thermal ALD of Rh on Rh(111) from Rh(C2H4)2(acac), then chd (doses: 10 Pa for 2 s then 100 Pa for 10 s, with 5 s purges, acac: acetylacetonate, chd: 1,3-cyclohexadiene) was studied in a mean-field microkinetic model on RPBE//rev-vdW-DF2 (worse than guessing on published processes) (remark: this model missed its lab check; the model has no sink for the precursor's carbon, so any that stays limits growth; no growth of Rh, with solid C favoured; that may be false, as this functional puts deposition too far uphill), where its net growth per cycle of rhodium at a deposition temperature of 400 °C equals 0.00 atoms/nm².